Computed values

LDA (VWN) gives MnPt7 in I4/mmm (+1.5% uniaxial strain along [110]) a net moment of 0.53 μB/atom. PBEsol+SOC gives Cl6 K2 Ru1 in P-3m1 a net moment of 0.22 μB/atom. AK13 predicts that Ba2MnMoO6 in Fm-3m (remark: doubtful: the result may owe much to the strain of another method's geometry) has a net moment of 0.44 μB/atom. HSE06 gives Mn1 O4 Pt1 in C2/m a net moment of 0.50 μB/atom. LDA gives Al1 Fe1 Ga1 in Pmmm a net moment of 0.00 μB/atom. PBEsol+SOC predicts that Cl4 Li2 Mn1 in I-4 (spins up-up-down) has a net moment of 0.24 μB/atom. PBEsol gives Al2 Fe3 Ti1 in P4/mmm (-2.4% biaxial strain in the (001) plane) a net moment of 0.21 μB/atom. GAM predicts that Cr1 Mn1 Pd6 in P4/mmm (on the lattice of CrMnNi6) has a net moment of 0.78 μB/atom.